DFT-HSE06 gives wurtzite GaN doped with Mg on 12.5% of cation sites and charge-compensated by vacancies on 4.17% of the N sites (unstressed, disorder represented by a single Ga42Mg6N46 quasirandom cell) (remark: not checked against measurements) an electromechanical coupling kt² of 3.2 %.
DFT-HSE06 predicts that wurtzite GaN with Li on 8.33% of the cation sites and P on 8.33% of the cation sites (stress-free, one quasi-random Ga40Li4P4N48 cell) (remark: not checked against measurements; functionals disagree widely) has an electromechanical coupling kt² of 0.3 %.
DFT (LDA) predicts that wurtzite GaN with 16.7% Y on the cation sublattice ((0001) film, -1% epitaxial strain, one Ga40Y8N48 SQS supercell) (remark: not checked against measurements) has an electromechanical coupling kt² of 4.0 %.
r²SCAN+rVV10 gives wurtzite Al0.67Sc0.33N in which Mg replaces 2.08% of the cations and O replaces 2.08% of the anions (unstressed, disorder represented by a single Al31Sc16MgN47O quasirandom cell) (remark: this method missed its lab check) an electromechanical coupling kt² of 23.4 %.